First-principles data

[DFT-PBE] Ba2ZrTiO6 (Fm-3m): energy difference ΔE with respect to the P4/mmm phase = -10.63 meV per atom
[revPBE] tetragonal LuInAl2As4 (#123): density of electronic states g(E) within roughly 0.2 eV on either side of the Fermi level = 0.322 states/eV per atom
[DFT-PBE] trigonal CaMg2PBi (#156): formation energy from the elements = -0.71 eV/atom
[MACE-MPA-0 (machine-learned potential)] hexagonal WSiC2 (#186), -3% biaxial strain in the (0001) plane, other dimensions held: min. optical phonon freq. at Γ (imag. as negative) = 64.57 cm^-1
[DFT-HSE06] tetragonal BAsO4 (#82), on the lattice of BPO4: computed minimum vertical band gap = 6.698 eV
[DFT-PBEsol] stannite-type Cu2ZnGeSe4, +1.5% biaxial strain in the (001) plane: E_strain = 2.180 meV per atom, average in-plane stress (tensile positive) = 1.111 GPa
[DFT-PBE] cubic Mg4ZrN4 (#215), +0.5% biaxial strain in the (001) plane: ρ_calc = 3.342 g/cm3, ⟨dNN⟩ = 2.124 Å, minimum distance from N to its nearest neighbors = 2.108 Å, first-shell N bond distance (max.) = 2.181 Å, strain component in the direction normal to (001) = -0.332 %
[PET-OMat-S (machine-learned potential)] tetragonal TaNbC2 (#123) (remark: without LO-TO splitting): highest phonon wavenumber at q = 0 (without LO–TO splitting) = 570 cm^-1